r2SCAN ΔSCF gives the F_i-O_i associate in diamond-cubic Ge (space group Fd-3m) (at the measured lattice, charge +1, atom: Ge with 1 O at 1.78 Å, 1 F at 1.88 Å and 2 Ge at 2.41 Å, 1.8 Å from the defect) (remark: such values missed their lab check; one k-point can split like atoms by about 0.3 eV; it made Ge-O's shifts about four times too small) a ΔBE(Ge 2p) vs. defect-free bulk of 1.31 eV.